Calculated properties

amorphous SiO$_2$ with 4.1 OH per 100 Å² of surface, reaction O-H* + WCl5 → O-WCl4* + HCl at a full inhibitor layer of (dimethylamino)trimethylsilane (bound by SiMe3(NMe2) + H* → SiC3H9* + C2H7N; 2.8 per nm²), 1.45 nm² surface unit cell, gas-phase pressure of 10 Pa; transition-state theory on optB88-vdW//r2SCAN+rVV10 (remark: not checked against measurements; one patch of a glass that a learned potential made; the slab has a lower form; with estimated vibrations); log10 of the site-normalized net reaction rate in s⁻¹ at 250 °C, with competing channels neglected -15.5; log10 of the site-normalized net reaction rate in s⁻¹ at 400 °C, with competing channels neglected -12.1; log10 of the site-normalized net reaction rate in s⁻¹ at 550 °C, with competing channels neglected -9.9
clean TiN(100) surface, reaction AlMe2(OiPr) → C5H12AlO* + H* (by C-H scission, on the surface's metal atoms; AlMe2(OiPr) = isopropoxodimethylaluminium), 1.16 nm² surface unit cell, gas-phase pressure of 10 Pa; transition-state theory on optB88-vdW//r2SCAN+rVV10 (remark: r2SCAN+rVV10 missed its lab check on sticking probabilities; assumes that the H is carried off); log10 of the site-normalized net reaction rate in s⁻¹ at 150 °C, with competing channels neglected -8.7; log10 of the site-normalized net reaction rate in s⁻¹ at 250 °C, with competing channels neglected -4.7; log10 of the site-normalized net reaction rate in s⁻¹ at 350 °C, with competing channels neglected -1.9; log10 of the site-normalized net reaction rate in s⁻¹ at 450 °C, with competing channels neglected 0.1
clean Ru(0001), reaction [C4H7O]* + Ru(dmbd)(CO)3 → [C4H7O]Ru(dmbd)(CO)2* + CO (Ru(dmbd)(CO)3 = tricarbonyl(2,3-dimethylbutadiene)ruthenium) at a full inhibitor layer of butanal (bound by butanal → C4H7O* + ½ H2; 3.8 per nm²), 1.57 nm² surface unit cell, gas-phase pressure of 10 Pa; transition-state theory on optB88-vdW//r2SCAN+rVV10 (remark: not checked against measurements; a spectator ligand has slipped on or left its metal; from a constrained structure, not a true saddle; the constraint may raise the top; the products lie above the transition state; with estimated vibrations); log10 of the site-normalized net reaction rate in s⁻¹ at 150 °C, with competing channels neglected -25.4; log10 of the site-normalized net reaction rate in s⁻¹ at 250 °C, with competing channels neglected -20.7; log10 of the site-normalized net reaction rate in s⁻¹ at 350 °C, with competing channels neglected -17.5
bare W(110), reaction HfCp(NMe2)3 → Hf(C5H5)(NMe2)2* + NMe2* (HfCp(NMe2)3 = (cyclopentadienyl)tris(dimethylamido)hafnium) at a full inhibitor layer of ethanethiol (bound by EtSH → C2H5S* + ½ H2; 6.1 per nm²), less one molecule per cell,, 1.48 nm² cell, gas at 10 Pa; transition-state theory on optB88-vdW//r2SCAN+rVV10 (remark: not checked against measurements; from a constrained structure, not a true saddle; the final products' energy is unknown; the inhibitors move aside, over an unknown barrier; with estimated vibrations); log10 of the site-normalized net reaction rate in s⁻¹ at 150 °C, with competing channels neglected -40.3; log10 of the site-normalized net reaction rate in s⁻¹ at 250 °C, with competing channels neglected -34.0; log10 of the site-normalized net reaction rate in s⁻¹ at 350 °C, with competing channels neglected -29.6
NH$_2$/NH-terminated amorphous Si$_3$N$_4$ (4.3 NH$_2$/nm², 4.3 NH/nm²), reaction Ru(PhEt)(Et-chd) → Ru(PhEt)* + Et-chd (Ru(PhEt)(Et-chd) = (1-ethyl-1,4-cyclohexadiene)(ethylbenzene)ruthenium) at a full inhibitor layer of acetylacetone (enol) (bound by Hacac + NH2* → C5H7O2* + NH3; 3.4 per nm²), less one molecule per cell,, 1.16 nm² surface unit cell, gas-phase pressure of 10 Pa; transition-state theory on HSE06-D3(BJ)//r2SCAN+rVV10 (remark: not checked against measurements; from a constrained structure, not a true saddle; its edge-sharing tetrahedra may be unusually reactive; its electronic state is in doubt; one patch of a glass that a learned potential made; the slab has a lower form; with estimated vibrations); log10 of the site-normalized net reaction rate in s⁻¹ at 150 °C, with competing channels neglected -22.9; log10 of the site-normalized net reaction rate in s⁻¹ at 250 °C, with competing channels neglected -17.5; log10 of the site-normalized net reaction rate in s⁻¹ at 350 °C, with competing channels neglected -13.9
amorphous HfO2 with 6.7 OH per nm², reaction O-[C5H13O2Si]* + Hf(MeCp)2Me(OMe) → O-Hf(MeCp)2(OMe)* + [C5H13O2Si]Me* (Hf(MeCp)2Me(OMe) = methoxo(methyl)bis(methylcyclopentadienyl)hafnium) at a full inhibitor layer of trimethoxy(propyl)silane (bound by Si(nPr)(OMe)3 + H* → SiC5H13O2* + CH4O; 2.5 per nm²), less one molecule per cell,, 1.19 nm² cell, gas at 10 Pa; transition-state theory on r2SCAN+rVV10 (remark: not checked against measurements; a spectator ligand has slipped on or left its metal; an unconfirmed saddle; one patch of a glass that a learned potential made; the product can fall back, so it assumes a further step that takes 1 s; with estimated vibrations); log10 of the site-normalized net reaction rate in s⁻¹ at 150 °C, with competing channels neglected -18.4; log10 of the site-normalized net reaction rate in s⁻¹ at 250 °C, with competing channels neglected -18.1; log10 of the site-normalized net reaction rate in s⁻¹ at 350 °C, with competing channels neglected -18.0
clean Cu(111), reaction [C4H10O3P]* + HfCp(NMe2)3 → NMe2* + [C4H10O3P]Hf(C5H5)(NMe2)2* (HfCp(NMe2)3 = (cyclopentadienyl)tris(dimethylamido)hafnium) at a full inhibitor layer of butylphosphonic acid (bound by BuPO3H2 → PC4H10O3* + ½ H2; 5.4 per nm²), 1.48 nm² surface unit cell, gas-phase pressure of 10 Pa; transition-state theory on r2SCAN+rVV10 (remark: not checked against measurements; a higher saddle may lie on the way; a product has no bond to the surface, and might desorb; a surface atom is drawn up, over an unknown barrier; an inhibitor lifts off the surface, over an unknown barrier; from a constrained structure, not a true saddle; the product can fall back, so it assumes a further step that takes 1 s; the true top may be higher; with estimated vibrations); log10 of the site-normalized net reaction rate in s⁻¹ at 150 °C, with competing channels neglected -23.1; log10 of the site-normalized net reaction rate in s⁻¹ at 250 °C, with competing channels neglected -21.7; log10 of the site-normalized net reaction rate in s⁻¹ at 350 °C, with competing channels neglected -20.7
amorphous Al$_2$O$_3$ with 7.2 OH per 100 Å² of surface, reaction Mo(CO)6 → Mo(CO)5* + CO at a full inhibitor layer of 1,2,4-triazole (bound by triazole + OH* → C2H2N3* + H2O; 2.7 per nm²), less one molecule per cell,, 1.11 nm² surface unit cell, gas-phase pressure of 10 Pa; transition-state theory on rev-vdW-DF2//r2SCAN+rVV10 (remark: not checked against measurements; one patch of a glass that a learned potential made; the slab has a lower form; with estimated vibrations); log10 of the site-normalized net reaction rate in s⁻¹ at 150 °C, with competing channels neglected -10.1; log10 of the site-normalized net reaction rate in s⁻¹ at 250 °C, with competing channels neglected -8.2; log10 of the site-normalized net reaction rate in s⁻¹ at 350 °C, with competing channels neglected -6.9